PBEsol run on Ge (space group Fd-3m), ordered alloy with Sn on 1 of 2 Ge sites, neutral GeSn cell of symmetry F-43m, in tension along [111], other stresses relaxed finished: true axial stress σt under 15% tensile strain = 9.78 GPa, true axial stress σt under 17.5% tensile strain = 10.1 GPa, true axial stress σt under 20% tensile strain = 10.2 GPa, true axial stress σt under 22.5% tensile strain = 10.1 GPa, true axial stress σt under 25% tensile strain = 9.96 GPa